DFT results

* LuAuS2 (space group P63/mmc), (21-30) surface: r²SCAN surface energy 0.60 J/m²
* ScNiSi (space group Pnma): r2SCAN with the coupling to phonons Sommerfeld coefficient γ in r2SCAN, with any correction for spin-orbit coupling 4.17 mJ/(mol K²)
* LaZnPO (space group P4/nmm), start: r²SCAN, carriers: electrons: G₀W₀@r2SCAN, with spin-orbit coupling where it matters, averaged at 300 K, over all directions mean electron mass by G0W0 0.25 mₑ
* wolframite-type scandium tantalate (space group P2/c), carriers: electrons: HSE06 electron mass in HSE06, in the lightest direction 2.22 mₑ, electron mass in HSE06, in the heaviest direction 2.53 mₑ, assured density-of-states mass of the electrons in HSE06 2.52 mₑ, complexity factor of the electrons in HSE06 3.3, assured complexity factor of the electrons in HSE06 1.6, least vertical distance from the electrons' band to the next, near its edge, in HSE06 0.01 eV